Calculated properties

Within LAK on r²SCAN geometries, an O atom (bonded to 1 In and 2 Ga at 1.85 to 2.11 Å) in InGaZnO4 quenched into the amorphous state at 270 K ps⁻¹ (defect-free, quenched sample 8) (remark: such values missed their lab check; a learned potential made the glass) is found to have a NQCC C_Q for ¹⁷O of 4.90 MHz.
An O atom (bonded to 2 Ga and 1 Zn at 1.82 to 2.01 Å) in amorphous In-Ga-Zn oxide (In:Ga:Zn = 1:4:1) (defect-free, quenched sample 2) was studied in HSE06 on r²SCAN geometries (remark: such values missed their lab check; a learned potential made the glass), where its NQCC C_Q for ¹⁷O equals 5.05 MHz.
Within DFT (r2SCAN), an O atom (bonded to 2 In and 1 Ga; 3.72 Å from the defect) at an O vacancy (charge 0; the missing O was bonded to 1 In, 1 Ga and 1 Zn; nearest metals Ga at 1.4 Å, Zn at 2.0 Å, In at 2.0 Å, In at 3.3 Å and Zn at 3.4 Å) in amorphous InGaZnO_x (In/Ga/Zn molar ratio 2/3/1) (remark: such values missed their lab check; a learned potential made the glass) is found to have a NQCC C_Q for ¹⁷O of 4.64 MHz and an EFG tensor asymmetry of 0.86.
An O atom (bonded to 3 In; 2.86 Å from the defect) at an O vacancy holding one H (charge +1; as H on metal; the missing O was bonded to 3 In; nearest metals In at 2.1 Å, In at 2.2 Å, In at 2.3 Å, In at 3.5 Å and In at 3.8 Å) in amorphous InGaZnO_x (In/Ga/Zn molar ratio 10/1/1) was studied in HSE06 on r²SCAN geometries (remark: such values missed their lab check; a learned potential made the glass), where its NQCC C_Q for ¹⁷O equals 6.21 MHz.
Within DFT (r2SCAN), an O atom (bonded to 1 Ga and 3 Zn at 1.87 to 2.18 Å) in gallium zinc oxide (amorphous, 1 Ga per 2 Zn) (defect-free, quenched sample 1) (remark: such values missed their lab check; a learned potential made the glass) is found to have a NQCC C_Q for ¹⁷O of 1.64 MHz and an EFG tensor asymmetry of 0.58.
Within DFT (r2SCAN), an O atom (bonded to 1 In and 2 Ga; 3.37 Å from the defect) at interstitial H (charge +1; as a hydroxyl; nearest metals Zn at 2.4 Å, In at 2.6 Å, In at 2.7 Å, Zn at 2.8 Å and Ga at 2.9 Å) in amorphous InGaZnO_x (In/Ga/Zn molar ratio 2/2/1) (remark: such values missed their lab check; a learned potential made the glass) is found to have a NQCC C_Q for ¹⁷O of 5.69 MHz and an EFG tensor asymmetry of 0.33.
An O atom (bonded to 3 In and 1 Zn; 3.51 Å from the defect) at interstitial H (charge -1; as a hydroxyl; nearest metals In at 2.7 Å, In at 2.8 Å, In at 2.8 Å, In at 2.8 Å and In at 2.9 Å) in indium zinc oxide (amorphous, 5 In per 1 Zn) was studied in LAK on r²SCAN geometries (remark: such values missed their lab check; a learned potential made the glass; metals trap two of the electrons, and in HSE06 such forms are almost never as stable as charge +1; includes a lasting rearrangement of the glass), where its NQCC C_Q for ¹⁷O equals 1.98 MHz.
An O atom (bonded to 2 Ga and 1 Zn; 3.39 Å from the defect) at interstitial H (charge -1; as H on metal; nearest metals Zn at 1.6 Å, In at 2.1 Å, Ga at 2.4 Å, Ga at 3.1 Å and Ga at 3.2 Å) in amorphous InGaZnO_x (In/Ga/Zn molar ratio 1/3/2) was studied in DFT (r2SCAN) (remark: such values missed their lab check; a learned potential made the glass; usually not the lowest form at this charge; includes a lasting rearrangement of the glass), where its NQCC C_Q for ¹⁷O equals 5.78 MHz and its EFG tensor asymmetry equals 0.65.
An O atom (bonded to 2 In and 2 Ga at 1.85 to 2.23 Å) in amorphous InGaZnO_x (In/Ga/Zn molar ratio 1/1/2) (defect-free, quenched sample 6) was studied in r²SCAN with semicore states (remark: such values missed their lab check; a learned potential made the glass), where its NQCC C_Q for ¹⁷O equals -1.19 MHz.
An O atom (bonded to 3 Ga at 1.86 to 1.93 Å) (the 3rd highest in coupling of 3 such) in gallium zinc oxide (amorphous, 5 Ga per 1 Zn) (defect-free, quenched sample 1) was studied in r²SCAN with semicore states (remark: such values missed their lab check; a learned potential made the glass), where its NQCC C_Q for ¹⁷O equals 4.85 MHz.
An O atom (bonded to 2 In and 1 Ga; 3.12 Å from the defect) at an O vacancy (charge 0; the missing O was bonded to 3 In; nearest metals In at 1.8 Å, In at 1.8 Å, In at 2.1 Å, Ga at 3.6 Å and Zn at 3.7 Å) in amorphous InGaZnO_x (In/Ga/Zn molar ratio 3/1/2) was studied in HSE06 on r²SCAN geometries (remark: such values missed their lab check; a learned potential made the glass), where its NQCC C_Q for ¹⁷O equals 5.02 MHz.
Within LAK on r²SCAN geometries, an O atom (bonded to 3 In; 2.61 Å from the defect) at an O vacancy holding two H (charge +2; as one H on metal and a hydroxyl; the missing O was bonded to 3 In; nearest metals In at 2.0 Å, In at 2.2 Å, In at 2.2 Å, Ga at 3.0 Å and Zn at 3.1 Å) in amorphous InGaZnO_x (In/Ga/Zn molar ratio 4/2/3) (remark: such values missed their lab check; a learned potential made the glass) is found to have a NQCC C_Q for ¹⁷O of 5.29 MHz.
An O atom (bonded to 1 Ga and 3 Zn; 3.44 Å from the defect) at interstitial H (charge -1; as a hydroxyl; nearest metals Ga at 2.4 Å, In at 2.7 Å, In at 2.9 Å, Zn at 2.9 Å and In at 3.1 Å) in amorphous InGaZnO_x (In/Ga/Zn molar ratio 2/1/1) was studied in HSE06 on r²SCAN geometries (remark: such values missed their lab check; a learned potential made the glass; the structure isn't a minimum in HSE06; it may ionize in a larger cell; metals trap two of the electrons, and in HSE06 such forms are almost never as stable as charge +1; includes a lasting rearrangement of the glass), where its NQCC C_Q for ¹⁷O equals 4.93 MHz.
Within LAK on r²SCAN geometries, an O atom (neighbours Ga at 1.91 Å (which has 3 O), In at 2.20 Å (6 O), In at 2.22 Å (5 O), In at 2.31 Å (6 O); 2.61 Å from the defect) at an O vacancy holding one H (charge -1; as H on metal; the missing O was bonded to 2 In and 1 Ga; nearest metals In at 1.7 Å, In at 1.8 Å, In at 2.1 Å, In at 3.0 Å and In at 3.6 Å) in amorphous InGaZnO_x (In/Ga/Zn molar ratio 4/1/1) (remark: such values missed their lab check; a learned potential made the glass; it may ionize in a larger cell; metals trap two of the electrons, and in HSE06 such forms are almost never as stable as charge +1) is found to have a NQCC C_Q for ¹⁷O of -0.90 MHz and an EFG tensor asymmetry of 0.63.
An O atom (bonded to 2 In and 1 Ga; 3.28 Å from the defect) at an O vacancy (charge +2; the missing O was bonded to 4 In; nearest metals In at 2.4 Å, In at 2.6 Å, In at 2.6 Å, In at 2.7 Å and Ga at 3.8 Å) in amorphous InGaZnO_x (In/Ga/Zn molar ratio 3/2/1) was studied in DFT (r2SCAN) (remark: such values missed their lab check; a learned potential made the glass), where its NQCC C_Q for ¹⁷O equals 5.47 MHz and its EFG tensor asymmetry equals 0.50.
Within HSE06 on r²SCAN geometries, an O atom (bonded to 3 In; 3.14 Å from the defect) at an O vacancy (charge 0; the missing O was bonded to 2 In and 2 Ga; nearest metals Ga at 1.8 Å, In at 1.9 Å, Ga at 2.2 Å, In at 2.7 Å and Ga at 3.3 Å) in amorphous In-Ga oxide (In:Ga = 3:1) (remark: such values missed their lab check; a learned potential made the glass; it may ionize in a larger cell) is found to have a NQCC C_Q for ¹⁷O of -3.72 MHz.
An O atom (bonded to 3 In and 1 Zn; 2.68 Å from the defect) at an O vacancy holding two H (charge 0; as two H on metals; the missing O was bonded to 3 In and 1 Ga; nearest metals Ga at 1.9 Å, In at 2.3 Å, In at 2.6 Å, In at 2.6 Å and Ga at 3.3 Å) in amorphous InGaZnO_x (In/Ga/Zn molar ratio 2/1/2) was studied in DFT (r2SCAN) (remark: such values missed their lab check; a learned potential made the glass), where its NQCC C_Q for ¹⁷O equals -1.84 MHz and its EFG tensor asymmetry equals 0.73.
Within DFT (r2SCAN), an O atom (bonded to 3 In; 3.15 Å from the defect) at an O vacancy holding two H (charge +2; as one H on metal and a hydroxyl; the missing O was bonded to 4 In; nearest metals In at 2.0 Å, In at 2.3 Å, In at 2.4 Å, In at 3.0 Å and In at 3.7 Å) in amorphous In2O3 (remark: such values missed their lab check; a learned potential made the glass) is found to have a NQCC C_Q for ¹⁷O of 4.37 MHz and an EFG tensor asymmetry of 0.48.
An O atom (bonded to 3 Ga; 1.86 Å from the defect) at interstitial H (charge -1; as a hydroxyl; nearest metals Ga at 2.5 Å, In at 2.6 Å, Ga at 2.7 Å, Ga at 3.0 Å and Ga at 3.1 Å) in amorphous In-Ga oxide (In:Ga = 1:5) was studied in DFT (r2SCAN) (remark: such values missed their lab check; a learned potential made the glass; metals trap two of the electrons, and in HSE06 such forms are almost never as stable as charge +1), where its NQCC C_Q for ¹⁷O equals 4.00 MHz and its EFG tensor asymmetry equals 0.71.
An O atom (bonded to 2 In and 2 Zn; to 3 In and 1 Zn without the defect; 2.74 Å from the defect) at interstitial H (charge -1; as a hydroxyl; nearest metals Zn at 2.7 Å, In at 2.8 Å, In at 2.8 Å, In at 2.8 Å and Zn at 2.9 Å) in amorphous InGaZnO_x (In/Ga/Zn molar ratio 5/1/3) was studied in HSE06 on r²SCAN geometries (remark: such values missed their lab check; a learned potential made the glass; it may ionize in a larger cell; metals trap two of the electrons, and in HSE06 such forms are almost never as stable as charge +1; includes a lasting rearrangement of the glass; the sign means little, as η is near 1), where its NQCC C_Q for ¹⁷O equals -1.87 MHz.
An O atom (bonded to 3 Ga at 1.87 to 1.97 Å) (the 2nd highest in coupling of 3 such) in amorphous Ga2O3 (defect-free, quenched sample 2) was studied in DFT (r2SCAN) (remark: such values missed their lab check; a learned potential made the glass), where its NQCC C_Q for ¹⁷O equals 5.94 MHz and its EFG tensor asymmetry equals 0.32.
Within LAK on r²SCAN geometries, an O atom (bonded to 3 Ga; 2.78 Å from the defect) at an O vacancy holding two H (charge +2; as one H on metal and a hydroxyl; the missing O was bonded to 4 Ga; nearest metals Ga at 1.8 Å, Ga at 2.0 Å, Ga at 2.2 Å, Ga at 2.2 Å and Ga at 3.3 Å) in amorphous In-Ga oxide (In:Ga = 1:2) (remark: such values missed their lab check; a learned potential made the glass) is found to have a NQCC C_Q for ¹⁷O of 5.96 MHz.
Within DFT (r2SCAN), an O atom (bonded to 1 Ga and 3 Zn; to 1 In, 1 Ga and 2 Zn without the defect; 3.07 Å from the defect) at interstitial H (charge -1; as a hydroxyl; nearest metals Zn at 2.2 Å, Zn at 2.3 Å, In at 2.5 Å, Zn at 2.7 Å and Zn at 2.9 Å) in amorphous In-Ga-Zn oxide (In:Ga:Zn = 1:1:4) (remark: such values missed their lab check; a learned potential made the glass; metals trap two of the electrons, and in HSE06 such forms are almost never as stable as charge +1; includes a lasting rearrangement of the glass; the sign means little, as η is near 1) is found to have a NQCC C_Q for ¹⁷O of -2.80 MHz and an EFG tensor asymmetry of 0.91.
An O atom (bonded to 2 Ga and 1 Zn; 3.61 Å from the defect) at an O vacancy (charge 0; the missing O was bonded to 2 In and 2 Zn; nearest metals In at 1.7 Å, Zn at 2.1 Å, In at 2.2 Å, Zn at 2.6 Å and Ga at 3.2 Å) in amorphous InGaZnO_x (In/Ga/Zn molar ratio 3/1/1) was studied in LAK on r²SCAN geometries (remark: such values missed their lab check; a learned potential made the glass), where its NQCC C_Q for ¹⁷O equals 4.57 MHz.
An O atom (bonded to 3 Zn; 1.78 Å from the defect) at interstitial H (charge -1; as a hydroxyl; nearest metals Zn at 2.4 Å, Zn at 2.4 Å, Zn at 2.6 Å, Zn at 2.6 Å and Zn at 2.7 Å) in gallium zinc oxide (amorphous, 1 Ga per 5 Zn) was studied in LAK on r²SCAN geometries (remark: such values missed their lab check; a learned potential made the glass; metals trap two of the electrons, and in HSE06 such forms are almost never as stable as charge +1; includes a lasting rearrangement of the glass), where its NQCC C_Q for ¹⁷O equals 4.00 MHz.